Q: What does HSE give for Ru2Al2Ge (P-3m1, #164)?
A: The elastic stiffness coefficient c33 is 325.7 GPa, the elastic stiffness coefficient c44 is 71.40 GPa, the VRH Poisson's ratio is 0.325, the longitudinal sound velocity v_l (polycrystalline) is 6.217 km/s, the speed of sound (shear waves, polycrystal) is 3.166 km/s and the Debye temperature (elastic) is 426.2 K.